Crystal; Symmetry; Theory; Result
K(HF)(H2PO4); No. 14; r2SCAN shifted to the HSE06 gap; "n(0) 1.46; ε∞ 2.14; index of refraction n for 589 nm light 1.47; birefringence Δn at long wavelengths 0.067; double refraction for 589 nm light 0.068; reciprocal dispersive power 93"
KLuS2 (potassium lutetium sulfide); No. 166; DFT (r2SCAN); "electron effective mass for density of states calculations 1.4 m_0; conduction band effective density of states Nc at room temperature 4.1e+19 per cm³; CB1–CB2 separation 2.60 eV; effective hole mass 0.81 m_0; effective hole mass for density of states calculations 1.7 m_0; effective valence band density of states (300 K) 5.4e+19 per cm³"
C12H12BF2N3O; No. 2; r2SCAN+rVV10; "stiffness coefficient c24 1.5 GPa; stiffness coefficient c25 0.2 GPa; stiffness coefficient c26 -0.5 GPa; stiffness coefficient c34 -0.1 GPa; stiffness coefficient c35 -1.2 GPa; stiffness coefficient c36 0.8 GPa"
ordered ZnTe0.5Se0.5; No. 156; r2SCAN+rVV10; "hole effective mass mh* in the (001) plane 0.50 m_0; effective mass of holes in the c direction 1.9 m_0"